compound, symmetry, functional, remark, lattice thermal conductivity anisotropy κ_max/κ_min at 300 K (r2SCAN+U), lattice thermal conductivity along the least conductive direction at 300 K (r2SCAN+U) [W/(m·K)], "r2SCAN+U BTE lattice thermal conductivity κ_lat at 300 K, averaged over x, y and z [W/(m·K)]"
rhombohedral Ni9O14, R3, Boltzmann equation in r²SCAN+U, "without scattering by electrons or spins; metallic, and in good metals electrons carry most of the heat; the lattice part leaves out scattering by electrons, so may be too high", 1.2, 13.96, 15.66
tetragonal TaVO4, I4_1md, Boltzmann equation in r²SCAN+U, without scattering by spins, 1, 10.98, 11.34
orthorhombic AlMoO4, Cmmm, Boltzmann equation in r²SCAN+U, without scattering by spins, 1.3, 18.24, 21.81
orthorhombic Ca2CuO3, Immm, Boltzmann equation in r²SCAN+U, without scattering by spins, 1.3, 8.74, 9.71
monoclinic La5V2O12, C2, Boltzmann equation in r²SCAN+U, without scattering by spins, 1.3, 1.99, 2.34
orthorhombic BaCu3O4, Cmmm, Boltzmann equation in r²SCAN+U, without scattering by spins, 2.5, 2.83, 5.55
monoclinic Cu2NiO2, C2/c, Boltzmann equation in r²SCAN+U, without scattering by spins, 2.7, 3.23, 5.50
monoclinic Ni5O8, C2/m, Boltzmann equation in r²SCAN+U, without scattering by spins, 2.2, 21.22, 37.67